According to DFT-r2SCAN, trigonal NbTi2SSe5 (P3m1, no. 156) (+3% biaxial (0001) strain at constant perpendicular cell length) (remark: doubtful) has a near-Fermi-level density of states (DOS, window half-width ≈ 0.2 eV) of 0.463 states/eV per atom.